Compound; Symmetry; Case; Theory; Remark; WF [eV]; measured
CoTe2; Pa-3; (110) surface, 6.7 Å film; DFT (PBE); -; 4.7; -
CMoW (112̄0); P3m1; 4.6 Å film; DFT (PBE); -; 4.0; -
Ni₂Pt (001); P2/m; 18.8 Å film; vdW-DF-cx; -; 5.4; -
PdSSe (010); Pca2₁; 17.1 Å film; DFT (PBEsol); -; 5.1; -
InSn (110); P4/mmm; 7.0 Å film; DFT (PBEsol); -; 4.1; -
ZrN; P63/mmc; (10-10) surface, 5.5 Å film; DFT (PBE); -; 3.4; ZrN (Fm-3m): work function 3.9 eV
RuSi₂Zr (010); Pmc2₁; 14.1 Å film; DFT (PBEsol); -; 3.0; -
TlGaSeTe; P-3m1; sheet, 1 layer; r2SCAN+rVV10; doubtful; 5.0; -
Au; -; film with its surfaces parallel to the (111) planes, about 13 Å thick; r2SCAN meta-GGA; -; 4.9; -
AgAl (101̄0); R3̄m; 6.7 Å film; RPBE; -; 4.1; -
orthorhombic B₄Fe (010); -; 5.3 Å film; WC; -; 5.9; -
δ′-NbN; P63/mmc; (10-10) surface, 10.3 Å film; DFT (PBE); -; 3.7; NbN (phase not stated): work function 3.92 eV